With G0W0@ωB97X-D3(BJ)//ωB97X-D3(BJ), we obtain for gaseous SbCl2(NHMe) (name: dichloro(methylamido)antimony) (remark: not checked against measurements) a vertical ionization energy from occupied level 2 (counted from the HOMO, degenerate levels as one) of 10.3 eV, a vertical ionization energy from occupied level 3 (counted from the HOMO, degenerate levels as one) of 11.3 eV, a vertical ionization energy from occupied level 4 (counted from the HOMO, degenerate levels as one) of 11.7 eV, a vertical ionization energy from occupied level 5 (counted from the HOMO, degenerate levels as one) of 12.4 eV, a vertical ionization energy from occupied level 6 (counted from the HOMO, degenerate levels as one) of 13.2 eV and a vertical ionization energy from occupied level 7 (counted from the HOMO, degenerate levels as one) of 13.4 eV.
Calculations on a shorted capacitor of wurtzite AlN (0001) between Pt(111) electrodes (8 cation planes thick, fcc Pt strained to fit the film, abrupt single-domain model, with 1/3 N removed for each outermost cation at its top interface) with r2SCAN+rVV10 (remark: not checked against measurements; an electrode reconstructed) yield an interface-averaged electron Schottky barrier in the up-polarized state minus that in the down-polarized state of -0.75 eV, an excess energy of the P↑ state over the P↓ state of 0.83 J m-2 and a top-electrode voltage at which both polarization states are equally stable (to first order) of -0.32 V.
With ωB97M-V//r2SCAN+rVV10 with a CCSD(T) cluster correction, we obtain for the reaction O-H* + SiH3(NiPr2) → O-SiH3* + HNiPr2 (first ligand exchange) on 4H-SiC(0001) saturated with OH, one on every outermost Si atom (surface supercell of 0.98 nm²) (remark: not checked against measurements; includes a rearrangement after desorption; on the hexagonally stacked one of this polytype's two terraces; the by-product is still bonded) a ΔE_des of the gaseous product of -0.30 eV.
Calculations on the band of the bend of OH bonded to two La and Mo (the lower in wavenumber of 2 such; one mode per cell) at the reacting site after the step O-H* + MoO2Cl2 → O-MoO2Cl* + HCl on hydroxylated hexagonal La2O3(0001) surface with 10.0 OH/nm² (simulation cell of 1.2 nm²) with GGA-PBEsol (remark: such values missed their lab check in r2SCAN+rVV10; one of several forms of this termination; the product may have lower forms) yield a harmonic frequency of 855 1/cm.
With ωB97M-V//ωB97X-D3(BJ), we obtain for gas-phase ligand exchange between Co(CH2CHCH2)(CO)3 and AlI3 to form CoI(CO)3 and Al(CH2CHCH2)I2 (remark: not checked against measurements) an enthalpy of the singlet transition state for step 1 of 2 relative to the separated reactants at 298 K of 2.4 kJ mol⁻¹.
With r2SCAN ΔSCF on r2SCAN+rVV10 geometries, we obtain for a surface Mo atom (bonded to H and 10 Mo, and to Si of the adsorbate; level with the adsorbate-free surface's top heavy atom; one of 3 alike) beside intact adsorbed SiH3Cl on adsorbate-free Mo(110) (adsorption density 0.89 nm⁻²) (remark: its lab check passed, but had no case like this; at best metastable, as a reacted form is lower) a BE(Mo 3d5/2) relative to the Fermi edge with single-line experimental calibration of 227.65 eV, a Mo 3d5/2 CLS relative to the substrate component of -0.25 eV, a ΔBE_initial(Mo 3d5/2) vs. substrate peak of -0.20 eV and a Mo 3d5/2 core-level shift from the substrate line (final-state part only) of -0.05 eV.
Calculations on a C atom (bonded to H, 2 C and Mg; one of 3 alike) of intact adsorbed MgCp2 on bare monoclinic ZrO2(-111) (coverage 0.75 per nm²) with r2SCAN+rVV10 (remark: partly dissociated, with a bond stretched by over 18%) yield a d_C-H of 1.08 Å, a lower end of the C–C bond-length range of 1.40 Å, a C-C bond length (max) of 1.43 Å, a d_C-Mg of 2.35 Å and a height above the topmost non-hydrogen atom of the adsorbate-free surface of 2.4 Å.
With DD-r2SCAN, we obtain for Si on B's site in BN (space group F-43m) (net spin 0 μB at charge +1 and 1 μB at charge 0) (remark: one charge is never the lowest (negative U)) an offset ΔQ of the potential energy curve minima for charge states +1 and 0 of 0.95 amu^½ Å and a largest atomic displacement between the +1 and 0 charge states of 0.13 Å.
Calculations on splitting of Al(CH3)3* into Al(CH3)2* and CH3* on the (10-15) face of ruthenium with preadsorbed aluminum at 5.9 × 10¹⁴ cm⁻² (A = 1.35 nm²) with harmonic transition-state theory on optB88-vdW//rev-vdW-DF2 (remark: the same calculation in rev-vdW-DF2 missed its lab check on clean surfaces' barriers; no saddle, as the path falls straight to the products; may be too fast, as any rise to the separated fragments isn't counted; further bonds break past the saddle) yield a log10 of the reactive sticking coefficient at 300 °C of 0.0.
Calculations on an O atom (bonded to 3 In and 1 Ga; to 2 In and 1 Ga without the defect; 2.85 Å from the defect) at interstitial H (charge -1; as H on metal; nearest metals In at 1.8 Å, Ga at 2.5 Å, Ga at 2.8 Å, Ga at 2.9 Å and Ga at 3.0 Å) in amorphous indium-gallium oxide (2:1 In:Ga) with r²SCAN (remark: not checked against measurements; a learned potential made the glass; usually not the lowest form at this charge; includes a lasting rearrangement of the glass; without the cell's charged background, about 0.2 eV higher per unit of positive charge; with the core hole its sign may differ) yield an initial-state O 1s core-level shift (CLS) from the mean O binding energy in the defect-free film of 0.72 eV and an initial-state O 1s core-level shift (CLS) from the same atom's binding energy in the pristine structure of 0.16 eV.
Calculations on H interstitial in an amorphous In-Si mixed oxide (In:Si = 14:1 by moles of metal) (in charge state +1, bonded as H–O(In)2 with O–In distances 2.10, 2.14 Å, next O 1.72 Å from H) with r²SCAN (remark: a learned potential made the glass; this method's wavenumbers just missed their lab check) yield a harmonic O-H stretching frequency of 3218 1/cm, a length of the O–H bond of 0.990 Å and a H Bader charge of 0.62 e.
With PBEsol on HSE06 geometries, we obtain for a lithium–magnesium defect pair (Li(Zn)–Mg(Zn)) in InGaZnO4 (space group P2/m) (Ga and Zn ordered in rows, charge 0, spin 1/2, about C1 symmetry, nucleus: O with 1 Ga at 1.91 Å, 1 Li at 2.03 Å and 1 Zn at 2.03 Å, with the most spin) a ¹⁷O A_iso of -22.9 MHz, an A_dip(¹⁷O) (A∥ = A_iso + 2A_dip) of -80.7 MHz, an electric quadrupole interaction constant eQV_zz/h of O-17 of -7.17 MHz and a spin-up minus spin-down electron count in the atom's Voronoi cell of 0.542 electrons.
With TASK on r2SCAN geometries, we obtain for GaP (F-43m) with Cd on 1.56% of the Ga sites (3.9×10²⁰ cm⁻³) (periodic array of neutral dopants, at the undoped r2SCAN lattice, no spin-orbit coupling) (remark: the same calculation in HSE06 missed its lab check) a theoretical ΔEg on doping (host-like band edges) of -0.066 eV.
With transition-state theory on r2SCAN+rVV10, we obtain for the reaction Te-O + NH3 → Te-NH2 + H-O of one molecule with one Te-O bond in a-TeO2 (a single typical 2.03 Å bond between the attacked Te (bound to 4 O) and the leaving O (bound to 2 Te, bond angle 123°)) (remark: not checked against measurements; a learned potential made the glass; other bonds change too; includes the molecule's move from another atom, where it may react more easily; the attacked bond doesn't fully break; no tunnelling or back reaction) a log₁₀ A (pre-exponential factor A in s⁻¹, with zero-point correction, 25 °C) of 14.4, a log10(k/s⁻¹) at 400 °C, with the molecule already next to the bond of -4.6, a log₁₀ A (pre-exponential factor A in s⁻¹, with zero-point correction, 400 °C) of 13.3, a log10(k/s⁻¹) at 900 °C, with the molecule already next to the bond of 2.7 and a log₁₀ A (pre-exponential factor A in s⁻¹, with zero-point correction, 900 °C) of 13.0.
With r²SCAN, we obtain for P on In's site next to P on In's site in zinc-blende InP (space group F-43m) (charge 0, C1 symmetry, local vibrational mode: the 7th highest of 15 found about its light atoms, mostly of atoms other than the defect's P and P, in a phonon gap) (remark: its lab check passed, but had no case like this; further local modes may be missing) a harmonic vibrational frequency of 275 1/cm.
Calculations on nitrogen substituting for oxygen near the interface of amorphous HfO2 on amorphous InGa3Zn2O8 (0.1 Å into the amorphous InGa3Zn2O8 from interface 1, at a site bonded to 2 Hf + 1 In, Fermi level at the VBM of amorphous InGa3Zn2O8, against N2 molecules and O2 molecules) with r²SCAN (remark: one site in one model; not checked against measurements) yield a formation energy for a defect charge of 0 of 5.10 eV.